Calculated properties

cadmium neptunium vanadium oxide CdNpVO6 in C2/c, neptunium-237 Mössbauer spectra
functional: r2SCAN
Np isomer shift δ (vs. NpAl2): -20 mm/s

potassium neptunium chloride KNp2Cl8 in P-1, neptunium-237 Mössbauer spectra
functional: r2SCAN
Np isomer shift δ (vs. NpAl2): 15 mm/s

TlNpO(PO4) in C2/c, neptunium-237 Mössbauer spectra
functional: r2SCAN
Np isomer shift δ (vs. NpAl2): -4 mm/s

KLiNpBr6 in P-31c, 237Np Mössbauer spectrum
functional: r2SCAN
Np isomer shift δ (vs. NpAl2): -2 mm/s